Simulation summary

Task: estimate the ωB97M-V/C-PCM//B3LYP-D4 result for the aqueous cleavage of the Si-N bond of SiCl(OH)2-NHSiH3 (a cluster model of nitride with leftover Cl) by two HF (with 3 extra water molecules treated explicitly, 1 mol L⁻¹ preassembled etchant, via an associative pathway) (remark: this method missed its lab check; the change with temperature is unreliable; ωB97M-V's Si-N barriers are far below those from measured etch rates).
Answer: decadic logarithm of the Eyring–Polanyi rate per bond in s⁻¹ at 80 °C with the pre-formed etchant complex at 1 mol dm⁻³ 2.6